Calculated properties

GaIn2Sc3N6 (#12); PBE; me* 0.07 m_0
Bi2SSeTe, sheet; r2SCAN; me* 0.13 m_0
Ga3AsSbP (#8); r2SCAN; me* 0.11 m_0
Lu2AlGaO6 (Cm); PBE; me* 0.37 m_0
BN (P-6m2), sheet, 1 layer; PBE; me* 0.82 m_0
rutile titanium dioxide; PBEsol (remark: doubtful); me* 0.83 m_0 [observed: TiO2 (anatase, I41/amd): electron mass 1 m_e (smallest effective mass, slightly oxygen-deficient)]
SnSiO4 (#5); LDA; me* 0.59 m_0
SnO (tin monoxide) (#31), 2D form, 3L; LDA; me* 0.32 m_0
Rb3Cs3Cl3IBr2 (#35); r2SCAN; me* 0.34 m_0
Se2S7 (#1); PBE+D3(BJ) (remark: doubtful: the result may have an error that comes from the set-up or the analysis); me* 1.87 m_0
AgLiI2O6 (#143); r2SCAN; me* 1.14 m_0
B2TaNbO8 (I-4m2); PBEsol (remark: doubtful); me* 3.68 m_0
In2GaBAl4N8 (#8); PBEsol; me* 0.24 m_0
Al2YSc3N6 (#5); PBE; me* 0.42 m_0
Ga4Tl3RbSe4Te4 (#21); PBEsol; me* 0.17 m_0
Al2PAs (#160); PBEsol; me* 0.31 m_0